Simulation summary

[r²SCAN+SOC] PtZn₃ (1 0 0) surface (I4/mmm, no. 139), 7.5 Å thick film (remark: doubtful): density of states within about 0.2 eV of the Fermi level = 0.246 states/eV per atom
[optB88-vdW] ordered TiNiGe₀.₇₅Si₀.₂₅ (Pm, no. 6): density of states within about 0.4 eV of the Fermi level = 0.556 states/eV per atom
[HSE06 hybrid DFT] wurtzite SeZn, Fe atom occupying a Zn lattice site, with 5.56% iron: net spin moment of the cell = 4 μB, largest spin moment on one atom = 3.523 μB
[rVV10] La2SeF2Cl2 (R-3m), sheet, 1 layer: ionization energy = 6.78 eV
[AM05] As₃Ga₆P₂Sb (Pmm2, no. 25), Cd atom occupying a Ga lattice site (site 1 of 4), 1 of 12 replaced (remark: doubtful: it includes the strain energy of another functional's geometry): substitution energy = 0.98 eV
[HSE06 hybrid DFT] La₃NPSb (P2₁/m, no. 11): calculated band gap = 0.15 eV
[HSE06 hybrid DFT] Na5NpO6 (C2/m), neutral Na vacancy (site 2 of 3), 36-atom cell: net spin moment of the cell = 1 μB, largest spin moment on one atom = 0.137 μB
[PET-OMat-S (machine-learned potential)] AgMgPdZn (Pmmm, no. 47): volume = 16.1 Å³/atom
[HISS] B₂FeMn₂ (1 0 1) surface (P4/mbm, no. 127), 5.1 Å thick film: net magnetic moment = 1.80 μB/atom
[DFT (PBEsol)] BiCdHf (Fmmm, no. 69): calculated band gap = 0.00 eV
[r²SCAN+SOC] CuGa₃In (0 1 0) surface (P2₁/m, no. 11), 3.9 Å thick film: surface energy = 0.68 J/m2
[M06-HF] BiCl₄SeTe (P1̄, no. 2): calculated band gap = 5.78 eV
[HSE06 hybrid DFT] InO₃Sb, Hg atom occupying an In lattice site in a sheet, 1 of 6 replaced (remark: doubtful: a hybrid seldom loses a moment, so this one has probably kept a false state from its start): calculated widest gap near the Fermi level = 3.933 eV, calculated gap between filled and empty levels = 0.000 eV, net spin moment of the cell = 0.000 μB, largest spin moment on one atom = 0.000 μB
[r²SCAN+rVV10] PtTe2 (P63mc): density of states within about 0.2 eV of the Fermi level = 0.315 states/eV per atom
[vdW-DF3-opt1] AgAl (C2/m, no. 12), neutral interstitial O atom, periodic cell with 24 atoms: density of states within about 0.4 eV of the Fermi level = 0.261 states/eV per atom
[r2SCAN meta-GGA] CoFe₄Ni₂Pd (Pm, no. 6), neutral Ni-site vacancy (site 4 of 4), periodic cell with 48 atoms: density of states within about 0.4 eV of the Fermi level = 0.591 states/eV per atom, spin polarisation near the Fermi level = -55.58 %, net spin moment of the cell = 92.9 μB, largest spin moment on one atom = 3.183 μB
[BEEF-vdW] NbPtCu (P-6m2), (11-20) surface, 10.8 Å film (remark: doubtful: it includes the strain energy of another functional's geometry): surface energy = 2.16 J/m2
[HSEsol+SOC] ordered Hf₀.₇₅Ti₀.₂₅S₂ (R3̄m, no. 166), isolated sheet, 1 ML: calculated smallest direct gap = 1.429 eV
[r²SCAN+SOC] Fe₂MnNi₂ (P4/mmm, no. 123): density of states within about 0.4 eV of the Fermi level = 0.627 states/eV per atom, largest spin moment on one atom = 3.665 μB, largest orbital moment on one atom, in size = 0.050 μB
[DFT (PBEsol)] ordered In₀.₅Al₀.₅S (1 0 0) surface (C2, no. 5), 15.0 Å thick film: ionization energy = 4.74 eV
[r2SCAN meta-GGA] AlCa₂Si, (010)-oriented slab, ~11 Å thick, indexed on the ordered crystal's axes: density of states within about 0.2 eV of the Fermi level = 0.382 states/eV per atom
[HSE06 hybrid DFT] L10 IrV, Rh atom occupying an Ir lattice site, 1 of 16 replaced (remark: doubtful: the cells may differ in a second way, such as a distortion that only some of them made, so their differences needn't come from the stated change): density of states within about 0.4 eV of the Fermi level = 0.595 states/eV per atom
[r2SCAN meta-GGA] F₃OV (P2₁/c, no. 14), isolated sheet, 2-layer-thick film: ionization energy = 10.29 eV
[r2SCAN meta-GGA] Ag₄Ba₄CoO₄Se₄Zn (Cmmm, no. 65): net magnetic moment = 0.17 μB/atom